DFT results

formula & symmetry & system & functional & result \\
\hline
rhombohedral IrRhMg$_{2}$O$_{6}$ & R3 & - & r²SCAN & G 86 GPa; elastic modulus (E) 227 GPa \\
tetragonal Mn$_{2}$NTe & P4/nmm & - & r²SCAN & largest atom-resolved magnetic moment 4.08 μ_B; saturation magnetisation μ_0M_s 0.29 T; Fermi-level spin polarization magnitude 53 %; energy advantage of parallel spin alignment over the best alternative arrangement -274 meV per magnetic atom \\
orthorhombic Be$_{2}$CuBS$_{4}$ & Pmc2$_{1}$ & - & r²SCAN, of the electrons alone, at long wavelengths & birefringence δ 0.024; real part of the refractive index 2.485 \\
rhombohedral IrBO$_{3}$ & R-3c & temperature: 300, mass of: Ir, mass: 102.9 & Boltzmann equation in r²SCAN, with Ir's mass set to 102.9 & relative coherence contribution to the lattice thermal conductivity at 300 K (BTE, r2SCAN, one element's mass changed) 0.56 %; r2SCAN BTE 4ph share of heat-carrying phonon scattering at T = 300 K with mass substitution on one element 2.8 %; κ-weighted median phonon MFP at 300 K with mass substitution on one element (Boltzmann transport, r2SCAN meta-GGA) 142.7 nm; lattice thermal conductivity along the a axis at 300 K from the Boltzmann transport equation in r2SCAN with the atomic mass of one element changed 66.12 W/mK; κ$_{L}$ along b at 300 K (r2SCAN, phonon BTE, modified mass for one element) 66.12 W/mK; lattice thermal conductivity along the c axis at 300 K (BTE, r2SCAN, one element's mass modified) 59.81 W/mK \\